Calculated properties

r²SCAN gives Si on the Ga site in Co5GaNi2 in Amm2 (1 out of 4) a unit cell dimension a of 4.053 Å, a lattice constant b of 4.913 Å, a c-axis length of 8.753 Å, a ⟨d⟩ from the doped site to its 12 NNs of 2.466 Å and a relative change in volume per atom of -0.777 %.
PET-MAD-S 1.6 (machine-learned potential) gives C2HfMo2N2Ta in C2/m a Debye temperature from elastic constants of 515.3 K.
HSE03 gives In on the Ge site (site 4 of 4) in CGe4 in P-1 (1 out of 24) a density of electronic states g(E) within roughly 0.4 eV on either side of the Fermi level of 0.066 states/eV per atom.
r²SCAN predicts that a neutral In monovacancy (4-fold site) in CdIn4MgO8 in R3m (vs. pure elements, 28 atoms/cell) has a defect formation enthalpy ΔHf of 8.51 eV.
r²SCAN gives InSn3Ti12 in Pmmm a unit cell dimension a of 5.229 Å, a lattice constant b of 5.229 Å and a c-axis length of 10.46 Å.
HSE gives the (010) surface of In3GaNAs3 in Cm (8.1 Å film) (remark: doubtful: it includes the strain energy of another functional's geometry) an E_surf of 0.40 J m⁻².
r2SCAN+rVV10 gives the (11-20) surface of CsLi2BiBr6 in R-3 (3.5 Å film) an E_surf of 0.27 J m⁻².
r²SCAN gives AlAu4MgZn2 in R-3m a unit cell dimension a of 4.503 Å, a c-axis length of 22.07 Å, a theoretical density of 12.47 g/cm³, a ⟨dNN⟩ of 2.694 Å and a smallest interatomic separation of 2.638 Å.
r2SCAN+rVV10+SOC gives Sn on the In site (site 2 of 3) in indium(II) telluride (InTe) in C2/m (1 out of 18) (remark: doubtful: it includes the strain energy of another functional's geometry) a ΔE_sub of 1.03 eV.
GGA-PBEsol gives a PdPtSc2(110) slab in Fm-3m (slab thickness = 6.9 Å) a density of electronic states g(E) within roughly 0.2 eV on either side of the Fermi level of 0.726 states/eV per atom.
MS0 gives Sc2AlN3 in P21/m (remark: doubtful) a CBM effective mass of 0.34 m_e.
DD-r2SCANH predicts that Sc substituting for Mg in Mg2SiO4 in Fd-3m (1 in 8) has a calculated maximum gap around the Fermi energy of 5.152 eV, a calculated gap between the highest occupied and lowest unoccupied levels of 3.241 eV, a total spin magnetic moment of the cell of 1 μ_B and a maximum spin magnetic moment on a single atom of 0.519 μ_B. In the lab, undoped Mg2SiO4 (forsterite, Pnma) shows a band gap of 8.7 eV (300 K, normal-incidence specular reflectance).
DFT-LDA predicts that a neutral Li interstitial in Rb3KNa2Bi2 in P3m1 (32-atom cell, from the pure elements) (remark: doubtful: it includes the strain energy of another functional's geometry) has a defect formation enthalpy ΔHf of 0.56 eV.
PBEsol+DMFT predicts that Fe2Te in P-3m1 has a highest long-lived on-site d-electron moment in the paramagnetic (PM) phase of 2.117 μ_B and a largest instantaneous d-electron local moment of 2.494 μ_B.
SevenNet-l3i5 (machine-learned potential) gives AsGaSn2 in I-42d an atomic volume of 30.0 Å3/atom.
r²SCAN predicts that a Cr2W(001) slab in I4/mmm (slab thickness = 4.4 Å) has a net spin moment of 2.01 μB/atom.